With HSE06, we obtain for an added B atom (bonded to 3 Si at 1.98 to 2.04 Å; 1.2 Å into the Si from the interface) at a Si dangling bond (backed by three Si, a centre of the Pb family) with B in place of the Si (charge 0; 1.2 Å into the Si from the interface) in a stack of SiO2/Si(001) stack (structure 3) (remark: one small model of the interface) a ground-state B partial charge from intrinsic atomic orbitals of -0.51 e.